With HSE06 hybrid DFT, we obtain for a vacancy of Si in β-Si3N4 [P63/m] (charge 0, spin 1, about Cs symmetry, nucleus: N with 1 N at 1.50 Å and 2 Si at 1.73 to 1.77 Å, part of the defect, 3.86 Å from the atom with the most spin) an isotropic ¹⁴N hfcc of -0.19 MHz, a ¹⁴N dipolar HFCC A$_{dip}$ (A∥ = A$_{iso}$ + 2A_dip) of 0.06 MHz, an e²Qq/h (¹⁴N) of 6.87 MHz, a quadrupole asymmetry parameter of 0.82 and an atomic spin population (Voronoi partitioning) of -0.001 electrons.